Simulation summary

formula	system	theory	remark	result
OH-terminated amorphous SiO₂ (4.1 OH nm⁻²)	reaction O-H* + HfCp(NMe2)3 → O-Hf(C5H5)(NMe2)2* + HNMe2 (HfCp(NMe2)3 = (cyclopentadienyl)tris(dimethylamido)hafnium) at a full inhibitor layer of butyl(dimethylamino)dimethylsilane (bound by SiMe2(nBu)(NMe2) + H* → SiC6H15* + C2H7N; 2.1 per nm²), lateral cell area: 1.45 nm²	HSE06-D3(BJ)//r2SCAN+rVV10	not checked against measurements; an unconfirmed saddle; one patch of a glass that a learned potential made; the slab has a lower form	ETS relative to the separated reactants 0.21 eV; transition-state energy relative to the adsorbed state 1.04 eV; transition-state destabilization by the inhibitor (positive if raised), inhibited minus uninhibited surface at their respective best sites 1.88 eV
clean (110) facet of W	reaction [C6H5N]H* + Ta(NMe2)5 → [C6H5N]Ta(NMe2)4* + HNMe2 (Ta(NMe2)5 = pentakis(dimethylamido)tantalum) at a full inhibitor layer of aniline (bound by aniline → C6H6N* + ½ H2; 2.0 per nm²), lateral cell area: 1.48 nm²	r2SCAN+rVV10	not checked against measurements; an unconfirmed saddle	ETS relative to the separated reactants -0.31 eV; transition-state energy relative to the adsorbed state 0.83 eV